When Ca2CrVO6 (P21/c) is calculated with r2SCAN+U, the compression modulus is 191 GPa.